First-principles data

According to PBE0-D3(BJ), the gas-phase reaction SnCl2(NH3) → SnCl2 + NH3 has a Sn-N bond distance to the departing ligand in the reactant complex of 2.376 angstrom, a sum of Wiberg-Mayer bond orders to the leaving ligand of 0.43, an inverse compliance constant of the breaking bond of 73 N/m, a QTAIM charge of the leaving ligand in the reactant of 0.12 e and an unrelaxed electronic dissociation energy of 104 kJ/mol.
At the PBE0-D3(BJ) level, the gas-phase reaction SnCl3(NEtMe) → SnCl3 + NEtMe shows a Sn-N bond distance to the departing ligand in the reactant complex of 2.005 angstrom, a sum of Wiberg-Mayer bond orders to the leaving ligand of 0.83, an inverse compliance constant of the breaking bond of 258 N/m, a QTAIM charge of the leaving ligand in the reactant of -0.41 e and an unrelaxed electronic dissociation energy of 245 kJ/mol.
At the PBE0-D3(BJ) level, the gas-phase reaction Sn(NH2)2 → Sn(NH2) + NH2 shows a Sn-N bond distance to the departing ligand in the reactant complex of 2.021 angstrom, a sum of Wiberg-Mayer bond orders to the leaving ligand of 1.02, an inverse compliance constant of the breaking bond of 298 N/m, a QTAIM charge of the leaving ligand in the reactant of -0.57 e and an unrelaxed electronic dissociation energy of 326 kJ/mol.
According to PBE0-D3(BJ), the gas-phase reaction Sn(NH2)4 → Sn(NH2)3 + NH2 has a Sn-N bond distance to the departing ligand in the reactant complex of 2.022 angstrom, a sum of Wiberg-Mayer bond orders to the leaving ligand of 0.82, an inverse compliance constant of the breaking bond of 267 N/m, a QTAIM charge of the leaving ligand in the reactant of -0.54 e and an unrelaxed electronic dissociation energy of 330 kJ/mol.
At the PBE0-D3(BJ) level, the gas-phase reaction SnMe3(NC4H8) → SnMe3 + NC4H8 (NC4H8: pyrrolidino) shows a Sn-N bond distance to the departing ligand in the reactant complex of 2.043 angstrom, a sum of Wiberg-Mayer bond orders to the leaving ligand of 0.78, an inverse compliance constant of the breaking bond of 255 N/m, a QTAIM charge of the leaving ligand in the reactant of -0.57 e and an unrelaxed electronic dissociation energy of 279 kJ/mol.